First-principles data

Calculations on CaBr2 (space group P-3m1) with SevenNet-0+D3(BJ) (machine-learned potential) yield a total-energy difference E − E_Pnnm of -4.95 meV per atom.

With DFT (LDA), we obtain for iron diantimonide (space group Pa-3) (remark: doubtful: it includes the strain energy of another functional's geometry) a total-energy difference E − E_Pnnm of 226.7 meV per atom.

With PBE+D3(BJ), we obtain for O8 P2 Te1 (space group C2/m) (remark: doubtful) a total-energy difference E − E_Pnnm of 22.97 meV per atom.

Calculations on indium monoselenide (space group Pnma) with WC (remark: doubtful: it includes the strain energy of another functional's geometry) yield a total-energy difference E − E_Pnnm of 102.1 meV per atom.

With DFT-PBE, we obtain for orthorhombic InS (space group Pnnm) (started as P21/c) (remark: doubtful: it includes the strain energy of another functional's geometry) a total-energy difference E − E_Pnnm of -0.17 meV per atom.

With vdW-DF-cx, we obtain for platinum digermanide (space group P6/mmm) (remark: doubtful: it includes the strain energy of another functional's geometry) a total-energy difference E − E_Pnnm of 581.1 meV per atom.

Calculations on cubic iron diselenide with PET-OMat-S (machine-learned potential) (remark: doubtful: it includes the strain energy of another functional's geometry) yield a total-energy difference E − E_Pnnm of 26.89 meV per atom.

With SevenNet-l3i5 (machine-learned potential), we obtain for copper disulfide (space group Pa-3) (P21 starting geometry) (remark: doubtful: it includes the strain energy of another functional's geometry) a total-energy difference E − E_Pnnm of -5.28 meV per atom.

Calculations on cadmium(II) chloride (space group Pbcn) with LDA (VWN) (remark: doubtful: it includes the strain energy of another functional's geometry) yield a total-energy difference E − E_Pnnm of 1.48 meV per atom.